Task: estimate the r2SCAN meta-GGA result for Zr$_{5}$Hg$_{4}$C$_{2}$N$_{2}$ [No. 164].
Answer: theoretical band-gap energy 0.00 eV